First-principles data

Calculations on Ba2Au6GaSi [Fm-3m] with r²SCAN yield an electric field gradient Vzz at Ba of 0.00 ×10²¹ V/m², an electric field gradient Vzz at Ga of 0.00 ×10²¹ V/m² and an electric field gradient Vzz at Si of 0.00 ×10²¹ V/m².
With r2SCAN+rVV10, we obtain for AsTe2 [Pnma] an average Bader volume per As atom of 22.6 Å^3 and an average Bader volume per Te atom of 32.4 Å^3.
With r²SCAN, we obtain for Na4ZnP6O18·6H2O [P-1] an electric field gradient Vzz at Zn of 1.85 ×10²¹ V/m², a quadrupole asymmetry parameter for zinc of 0.49, a magnitude of the Zn quadrupole coupling constant of 5.46 MHz and a highest zero-field quadrupole resonance frequency of the Zn nuclei of 1.57 MHz.
With r²SCAN, we obtain for Co2ZrGe [Fm-3m] an E_form of -0.42 eV atom⁻¹.
Calculations on BaSrMgP2 [Cmc21] with r2SCAN+rVV10 shifted to the HSE06 gap yield a calculated blueshift of the absorption onset from the bandgap of 0.27 eV, a direct absorption edge (α = 10 μm⁻¹) of 2.58 eV, an α at 589 nm (direct transitions only) of 1.2 per μm and a theoretical maximum power conversion efficiency of a 0.5 μm thick solar cell from direct absorption of 17.4 %.
With r2SCAN+rVV10, we obtain for La6P2SeS3 [C2/m] an unscreened free-electron (Drude) plasma energy of 4.02 eV, a minimum unscreened plasma energy over polarizations of 3.64 eV, a lowest bulk plasmon energy of 1.78 eV, a spectral width of the transmission window above the plasmon of 0.18 eV, an opaque-surface solar absorptance α_sol of 50 % and a daylight transmittance of a 10 nm film of 81 %.
With r2SCAN+rVV10, we obtain for FrCaPS4 [P21/m] a hole effective mass along [010] of 0.70 m₀, a hole effective mass along the a axis of 3.3 m₀ and a hole effective mass perpendicular to the ab plane of 34 m₀.
Calculations on LaTiNbO6 [Pna21] with r²SCAN yield an average Bader volume per La atom of 17.8 Å^3, an average Bader volume per Ti atom of 7.0 Å^3, an average Bader volume per Nb atom of 9.1 Å^3 and an average Bader volume per O atom of 13.2 Å^3.
With r²SCAN, we obtain for Zr3Pd2Zn4 [Cccm] a calculated energy gap of 0.00 eV.
With r²SCAN, we obtain for K2Ni2NpSe4 [C2/m] a first-neighbor distance r(Ni–Se) of 2.44 Å, a first-neighbor distance r(Np–Se) of 2.87 Å and a first-neighbor distance r(K–Se) of 3.31 Å.
Calculations on As2TeSe6 [C2/m] with r2SCAN+rVV10 yield an unscreened free-electron (Drude) plasma energy of 3.73 eV, a minimum unscreened plasma energy over polarizations of 3.17 eV, a lowest bulk plasmon energy of 7.90 eV, an opaque-surface solar absorptance α_sol of 57 %, a daylight transmittance of a 10 nm film of 24 % and a hyperbolic bandwidth of 0.00 eV.
With r²SCAN, we obtain for Sr5Ga2Ge [I4/mcm] a shear modulus μ of 15.2 GPa, a Young's modulus (Y) of 38.7 GPa, a Poisson's coefficient ν of 0.27, a theoretical density of 3.96 g/cc, a bulk modulus (K) of 28.2 GPa and an AU of 0.85.
With r2SCAN+U+rVV10, we obtain for hexagonal RbMnCl3 a calculated Eg^dir of 4.67 eV.
With r2SCAN+U+rVV10, we obtain for Cs2InVBr6 [Fm-3m] an electric field gradient Vzz at Cs of 0.34 ×10²¹ V/m², a quadrupole asymmetry parameter for cesium of 0.05, a magnitude of the Cs quadrupole coupling constant of 0.028 MHz, a highest zero-field quadrupole resonance frequency of the Cs nuclei of 0.006 MHz, an electric field gradient Vzz at In of -0.07 ×10²¹ V/m² and a quadrupole asymmetry parameter for indium of 0.69.
With r²SCAN, we obtain for HfMn3B2 [P6/mmm] a first-neighbor distance r(Mn–B) of 2.12 Å and a first-neighbor distance r(Hf–B) of 2.89 Å.
With r²SCAN, we obtain for Y2RhAs [Amm2] an elastic modulus c44 of 40.2 GPa, an elastic modulus c55 of 62.6 GPa and an elastic modulus c66 of 60.9 GPa.
Calculations on GaRhTaO6 [P42nm] with r²SCAN yield a hull distance of 79 meV/atom, an E_coh per atom of 5.73 eV atom⁻¹, a theoretical density of 7.72 g/cc and a spin-orbit-corrected formation energy per atom of -2.032 eV atom⁻¹.
With r2SCAN+rVV10 shifted to the HSE06 gap, we obtain for C11H12O5 [Cc] a RI at 589 nm (along b) of 1.65, a principal refractive index at 589 nm (axis inclined 41° to c) of 1.65 and a RI at 589 nm (vibration direction 44° from a) of 1.79.
Calculations on Mo2CoPt8 [C2/m] with r²SCAN yield an occupation n_4d per Mo atom of 5.1, a Mo 4d-band center vs. EF (occupied states) of -3.14 eV, an occupation n_3d per Co atom of 7.6, a Co 3d-band center vs. EF (occupied states) of -2.58 eV, an occupation n_5d per Pt atom of 8.9 and a Pt 5d-band center vs. EF (occupied states) of -3.76 eV.
With r²SCAN, we obtain for Ca2RuCu3Ga4 [P-4m2] a plasma energy ħω_p of 4.51 eV, a root mean square (RMS) electron velocity on the Fermi surface of 6.07 ×10⁵ m/s, a ρ0λ product of 15.6 ×10⁻¹⁶ Ω m², a minimum unscreened plasma frequency of 3.05 eV, a maximum Drude plasma frequency of 5.08 eV and a ρ × λ (best axis) of 12.6 ×10⁻¹⁶ Ω m².
With r2SCAN+rVV10 shifted to the HSE06 gap, we obtain for RbC2N2I3 [Pmmn] a refractive index along the a axis at 589 nm of 1.70, a RI at 589 nm (along b) of 2.44 and a nc(589 nm) of 1.85.
Experimentally, KErMo2O8 (Pbcn) has a refractive index of 1.877 (at 589 nm). With r2SCAN shifted to the HSE06 gap, we obtain for KErMo2O8 [Pbcn] a refractive index along the a axis at 589 nm of 2.00, a RI at 589 nm (along b) of 2.00 and a nc(589 nm) of 1.98.
Calculations on Zr3Ir2CuAl3 [P-62m] with r²SCAN yield an electric field gradient Vzz at Zr of 7.82 ×10²¹ V/m², a quadrupole asymmetry parameter for zirconium of 0.07, a magnitude of the Zr quadrupole coupling constant of 33.3 MHz, a highest zero-field quadrupole resonance frequency of the Zr nuclei of 9.97 MHz, an electric field gradient Vzz at Cu of 3.48 ×10²¹ V/m² and a quadrupole asymmetry parameter for copper of 0.00.
With r2SCAN+rVV10 shifted to the HSE06 gap, we obtain for InAsS4 [I-4] a n⊥c (λ = 589 nm) of 2.54 and a nc(589 nm) of 2.49.